TiNbV [P4/nmm], (110) surface, 4.5 Å film by r²SCAN → surface energy 2.15 J/m2
SrIrZn2 [P63/mmc], Li substituting for Zn, 1 in 16 by GGA-PBEsol → density of states within about 0.4 eV of the Fermi level 0.514 states/eV per atom
monoclinic diindium selenide [C2/m], Cd substitutional on In (next to 4 In and 2 Se), 1 out of 16 by r²SCAN → density of states within about 0.4 eV of the Fermi level 0.201 states/eV per atom
Hf4ZrSe10 [C2/m] by GW (G0W0@r2SCAN) → calculated band gap 1.15 eV